Simulation summary

Formula, Method, Remark, log10 k_fwd (s⁻¹) at 200 °C, log10 k_fwd (s⁻¹) at 300 °C, log10 k_fwd (s⁻¹) at 400 °C, log10 of the backward rate constant in site⁻¹ s⁻¹ at 300 °C and unit coverages
SiHCl* → SiCl* + H* on Rh(100), harmonic transition-state theory on optB88-vdW//rev-vdW-DF2, the same calculation in rev-vdW-DF2 missed its lab check on barriers; the saddle is mainly another motion than the bond's breaking, 9.9, 10.4, 10.7, -0.2